r²SCAN predicts that a Zn atom (neighbours O at 1.97, 1.98 and 2.01 Å; nearest metal Zn at 2.74 Å; 1.86 Å from the defect) with the most spin in its sphere at an O vacancy (charge +1; the missing O was bonded to 1 In, 1 Ga and 2 Zn; nearest metals Zn at 1.9 Å, Zn at 1.9 Å, In at 2.2 Å, Ga at 2.9 Å and Ga at 3.6 Å) in amorphous In-Ga-Zn oxide (In:Ga:Zn = 1:1:2) (remark: not checked against measurements; a learned potential made the glass; it may ionize in a larger cell; the isotropic part lacks core polarization; this form is never the stable one in HSE06) has an isotropic ⁶⁷Zn hyperfine coupling of 241 MHz, a principal ⁶⁷Zn hyperfine value (smallest in size) of 230 MHz, a principal ⁶⁷Zn hyperfine value (middle in size) of 234 MHz and a principal ⁶⁷Zn hyperfine value (largest in size) of 258 MHz.
r²SCAN predicts that a Zn atom (neighbours O at 1.92, 1.94 and 1.99 Å; H at 1.79 Å; nearest metal Ga at 3.06 Å; 1.79 Å from the defect) at interstitial H (charge 0; as H on metal; nearest metals Zn at 1.7 Å, Zn at 1.8 Å, Ga at 2.9 Å, In at 3.0 Å and Zn at 3.1 Å) in a-In–Ga–Zn–O with cation ratio In:Ga:Zn = 5:1:6 (remark: a learned potential made the glass; the structure isn't a minimum in HSE06; the isotropic part lacks core polarization; this form is never the stable one in HSE06) has an isotropic ⁶⁷Zn hyperfine coupling of -39.8 MHz, a principal ⁶⁷Zn hyperfine value (smallest in size) of -30.4 MHz, a principal ⁶⁷Zn hyperfine value (middle in size) of -36.5 MHz and a principal ⁶⁷Zn hyperfine value (largest in size) of -52.6 MHz.